Relaxed structures from a DFT study of a 5-layer stack of H-MoTe2 in AbA CaC AbA BcB CaC stacking; sites lettered from the bottom, anions in capitals

They can include metastable forms, forms that only their symmetry keeps from distorting, and reference structures, such as a clean host or a free molecule. Many lattices were held, and may come from another functional.

A free-standing sheet (5 Mo and 10 Te atoms), relaxed in r2SCAN+rVV10:
15
Lattice="3.0624 -1.7681 0 3.0624 1.7681 0 0 0 45" pbc="T T F"
Te 0 0 6.386
Mo 2.042 0 8.184
Te 0 0 9.982
Te 4.083 0 13.548
Mo 0 0 15.346
Te 4.083 0 17.145
Te 0 0 20.703
Mo 2.042 0 22.5
Te 0 0 24.3
Te 2.042 0 27.855
Mo 4.083 0 29.652
Te 2.042 0 31.452
Te 4.083 0 35.017
Mo 0 0 36.816
Te 4.083 0 38.614

A free-standing sheet (5 Mo and 10 Te atoms), relaxed in rev-vdW-DF2:
15
Lattice="3.0509 -1.7614 0 3.0509 1.7614 0 0 0 45" pbc="T T F"
Te 0 0 6.531
Mo 2.034 0 8.347
Te 0 0 10.164
Te 4.068 0 13.606
Mo 0 0 15.424
Te 4.068 0 17.242
Te 0 0 20.685
Mo 2.034 0 22.5
Te 0 0 24.32
Te 2.034 0 27.759
Mo 4.068 0 29.575
Te 2.034 0 31.395
Te 4.068 0 34.834
Mo 0 0 36.651
Te 4.068 0 38.467

A free-standing sheet (5 Mo and 10 Te atoms), relaxed in optB86b-vdW:
15
Lattice="3.047 -1.7592 0 3.047 1.7592 0 0 0 45" pbc="T T F"
Te 0 0 6.514
Mo 2.031 0 8.331
Te 0 0 10.149
Te 4.063 0 13.597
Mo 0 0 15.416
Te 4.063 0 17.235
Te 0 0 20.683
Mo 2.031 0 22.5
Te 0 0 24.32
Te 2.031 0 27.767
Mo 4.063 0 29.583
Te 2.031 0 31.404
Te 4.063 0 34.849
Mo 0 0 36.667
Te 4.063 0 38.484

A free-standing sheet (5 Mo and 10 Te atoms), relaxed in LDA:
15
Lattice="3.0005 -1.7324 0 3.0005 1.7324 0 0 0 45" pbc="T T F"
Te 0 0 6.812
Mo 2 0 8.614
Te 0 0 10.416
Te 4.001 0 13.75
Mo 0 0 15.553
Te 4.001 0 17.357
Te 0 0 20.7
Mo 2 0 22.5
Te 0 0 24.306
Te 2 0 27.645
Mo 4.001 0 29.445
Te 2 0 31.251
Te 4.001 0 34.582
Mo 0 0 36.384
Te 4.001 0 38.185
